Computed values

compound; space group; system; functional; remark; substitutional energy [eV]
Zn4S3Se; Pmc21, no. 26; Ga incorporated on the Zn sublattice (site 2 of 4), sublattice concentration 1/16; HSE; doubtful: it includes the strain energy of another functional's geometry; 1.88